Cs2SrCdI6(112) slab [P21/c, monoclinic] / r2SCAN+rVV10 / E_surf 0.3 J/m²
Fe13Si2(001) slab [P-1, triclinic] / r2SCAN meta-GGA / E_surf 2.4 J/m²
LiBC2O6 [C2], (001) surface / r2SCAN meta-GGA (remark: may be polar) / E_surf 1.8 J/m²
Tl4In2Se5 [P21/c], (11-1) surface / r2SCAN+rVV10 (remark: perhaps lowered by a distortion) / E_surf 0.3 J/m²
lanthanum oxide (La2O3) [Pbcn, orthorhombic], (011)-oriented surface / r2SCAN meta-GGA / E_surf 1.0 J/m²
Mn3Ti2TcO9(11-20) slab [P3c1, trigonal] / r2SCAN+U / E_surf 1.4 J/m²
B34O9S28 [R3], (0001) surface / r2SCAN+rVV10 / E_surf 0.1 J/m²
NiAl2SiO6(01-15) slab [R3, rhombohedral] / r2SCAN meta-GGA (remark: may be polar) / E_surf 1.8 J/m²
K2Mg2TeO6(001) slab [C2/m, monoclinic] / r2SCAN meta-GGA (remark: may be polar) / E_surf 1.9 J/m²
Sc2PdGe [P21/m], (012) surface / r2SCAN meta-GGA / E_surf 1.2 J/m²
Fe3Co4(3-2-12) slab [R-3, rhombohedral] / r2SCAN meta-GGA / E_surf 2.6 J/m²
CdCr2SeS3(100) slab [Imm2, orthorhombic] / r2SCAN meta-GGA / E_surf 1.1 J/m²
HfTaOs4Al2 [P4/mmm], (111) surface / r2SCAN meta-GGA / E_surf 3.1 J/m²
Ti4Co3Pd9(01-11) slab [P-3m1, trigonal] / r2SCAN meta-GGA / E_surf 2.0 J/m²
Na3BP2O8(100) slab [C2/c, monoclinic] / r2SCAN meta-GGA / E_surf 0.6 J/m²
spinel AgInCr4S8(311) slab / r2SCAN meta-GGA / E_surf 0.8 J/m²